Computed values

At the MACE-MPA-0 (machine-learned potential) level, the neutral V_La defect in AuLaS2 (Pbcm) (vs. pure elements, 32 atoms/cell) shows a formation energy of 6.34 eV. According to r²SCAN, a neutral Ga-on-V antisite in VRu2Ga (Fm-3m) (32-atom cell, from the pure elements) has a formation energy of 0.83 eV.